Within PET-MAD-S 1.6 (machine-learned potential), hexagonal Hf3Rh3Si2Ge in P-6, hexagonal is found to have a ΔHf of -1.1 eV/atom.